Q: What does r²SCAN+rVV10 give for ZnIn2SnAs4 [I-42m]?
A: The shortest Zn–As bond length is 2.47 Å, the shortest In–As bond length is 2.62 Å and the shortest Sn–As bond length is 2.62 Å.

Task: estimate the r2SCAN result for orthorhombic CaZnGa4 [Cmcm].
Answer: shortest Zn–Ga bond length 2.57 Å, nearest-neighbour Ga–Ga distance 2.60 Å and shortest Ca–Ga bond length 3.01 Å

Task: estimate the r2SCAN result for trigonal Li3LuSb2 [P-3m1].
Answer: shortest Li–Sb bond length 2.70 Å, nearest-neighbour Li–Li distance 2.80 Å and shortest Lu–Sb bond length 3.12 Å

Q: What does r2SCAN give for monoclinic La3Pt3Al8 [C2/m]?
A: The shortest Pt–Al bond length is 2.54 Å and the shortest La–Al bond length is 3.07 Å.

Task: estimate the r2SCAN result for monoclinic AgZn(SeO4)2 [C2/m].
Answer: shortest Se–O bond length 1.63 Å, shortest Zn–O bond length 2.00 Å and shortest Ag–O bond length 2.10 Å

Q: What does r2SCAN give for hexagonal SrY2Si6 [P6/mmm]?
A: The nearest-neighbour Si–Si distance is 2.31 Å, the shortest Y–Si bond length is 3.14 Å and the shortest Sr–Si bond length is 3.17 Å.

Q: What does r²SCAN+rVV10 give for K2BaUTe4 [P2/m]?
A: The shortest U–Te bond length is 3.04 Å, the shortest Ba–Te bond length is 3.42 Å and the shortest K–Te bond length is 3.43 Å.

Q: What does r2SCAN give for hexagonal Ni2TaGa [P6_3/mmc]?
A: The shortest Ni–Ga bond length is 2.41 Å and the shortest Ni–Ta bond length is 2.59 Å.

Q: What does r2SCAN give for tetragonal Y5CS4 [I4/mmm]?
A: The shortest Y–C bond length is 2.39 Å and the shortest Y–S bond length is 2.73 Å.

Task: estimate the r²SCAN+U+rVV10 result for monoclinic NiAu2F8 [C2].
Answer: shortest Au–F bond length 1.91 Å and shortest Ni–F bond length 1.98 Å

Q: What does r²SCAN+rVV10 give for Sb3Te2S2 [C2/m]?
A: The shortest Sb–S bond length is 2.69 Å and the shortest Sb–Te bond length is 3.02 Å.

Q: What does r2SCAN give for triclinic TiV12Mo6 [P-1]?
A: The shortest V–Mo bond length is 2.56 Å, the nearest-neighbour V–V distance is 2.60 Å and the shortest Ti–Mo bond length is 2.64 Å.

Q: What does r²SCAN+rVV10 give for C5H4NBr3 [C2/m]?
A: The shortest H–N bond length is 1.05 Å, the shortest C–H bond length is 1.08 Å, the nearest-neighbour C–C distance is 1.38 Å, the shortest C–Br bond length is 1.88 Å and the shortest H–Br bond length is 2.14 Å.

Task: estimate the r2SCAN result for rhombohedral MnIr2Al4 [R-3m].
Answer: shortest Ir–Al bond length 2.48 Å and shortest Mn–Al bond length 2.67 Å

Task: estimate the r2SCAN result for Ce5Ge3C [Pm].
Answer: shortest Ce–C bond length 2.48 Å, nearest-neighbour Ce–Ce distance 2.85 Å and shortest Ce–Ge bond length 3.00 Å

Task: estimate the r2SCAN result for EuMgNi2Ge2 [P-3m1].
Answer: shortest Ni–Ge bond length 2.45 Å, shortest Mg–Ni bond length 2.58 Å and shortest Eu–Ge bond length 3.13 Å

Task: estimate the r2SCAN result for orthorhombic Y3RhIr2Ga2Sn [Amm2].
Answer: shortest Rh–Ga bond length 2.65 Å, shortest Rh–Sn bond length 2.70 Å, shortest Ir–Ga bond length 2.73 Å, shortest Y–Rh bond length 2.83 Å and shortest Y–Ir bond length 2.89 Å

Q: What does r2SCAN give for cubic Sr2ZrRuO6 [Fm-3m]?
A: The shortest Ru–O bond length is 1.97 Å, the shortest Zr–O bond length is 2.06 Å and the shortest Sr–O bond length is 2.85 Å.

Q: What does r²SCAN+U give for CaPuBr6 [R-3]?
A: The shortest Pu–Br bond length is 2.77 Å and the shortest Ca–Br bond length is 2.91 Å.

Q: What does r2SCAN give for monoclinic Ca4RhGe [C2/c]?
A: The shortest Ca–Rh bond length is 2.89 Å and the shortest Ca–Ge bond length is 3.07 Å.

Task: estimate the r2SCAN result for tetragonal chalcocite (copper(I) sulfide).
Answer: shortest Cu–S bond length 2.27 Å

Q: What does r2SCAN give for monoclinic FrGaH3 [C2/m]?
A: The shortest Ga–H bond length is 1.61 Å and the shortest Fr–H bond length is 3.12 Å.

Task: estimate the r2SCAN result for cubic NbVMo2 [Fm-3m].
Answer: shortest Nb–Mo bond length 2.72 Å and shortest V–Mo bond length 2.72 Å

Task: estimate the r²SCAN+rVV10 result for orthorhombic KSb [P2_12_12_1].
Answer: nearest-neighbour Sb–Sb distance 2.85 Å and shortest K–Sb bond length 3.47 Å